The (110) surface of zinc-blende SiGe in F-43m (7.9 Å film, hydrogen-capped) was studied in DFT (PBE), where its electron affinity χ equals 3.4 eV.

a (001)-oriented perovskite BaZrS3 surface (14.1 Å film) was studied in DFT (PBE), where its surface energy γ equals 0.5 J/m2.

Within PBE+D3, BaSrF2Cl2 in Imma is found to have a harmonic average of the effective mass of holes over crystal directions of 1.467 m_0 and a formation energy referenced to the P4/nmm phases of SrFCl and BaFCl of 13.50 meV atom⁻¹.

Within DFT (PBEsol), CaHgBi in F-43m is found to have a DOS near EF (about ±0.4 eV) of 0.563 states/eV per atom.

A sheet of BAs in P3m1 (2 layers) was studied in DFT-LDA (remark: doubtful), where its electron affinity χ equals 4.3 eV.

A Bi atom occupying a Si lattice site in EuGe2-type CaSi2 (1 in 18) was studied in DFT (PBE), where its DOS near EF (about ±0.4 eV) equals 0.227 states/eV per atom.

GaAl2P3 in P3m1 was studied in HSE06@PBE, where its calculated band gap Eg equals 2.2 eV.

a (001)-oriented Ta2WSi6 surface in C222 (13.1 Å film) was studied in AM05, where its electron work function equals 3.9 eV.

Within HSE06@PBE, a (11-20)-oriented Sr2CaF6 surface in P-3m1 (7.9 Å film) is found to have a valence band maximum below the vacuum level of 8.4 eV.

Within DFT (PBEsol), a neutral S antisite on the Se site in In2SeS in Pmn21 (32-atom cell) is found to have a mean outward NN displacement Δr around the defect of -0.072 Å and a largest displacement magnitude among host-lattice atoms of 0.083 Å.

Within PBE+D3(BJ), Al3P2As in C222 is found to have a formation enthalpy of -0.6 eV/atom.

La2Ni8AlGa in P-6m2 was studied in PET-OMat-S (machine-learned potential), where its elastic-constant Debye temperature TD equals 352.6 K.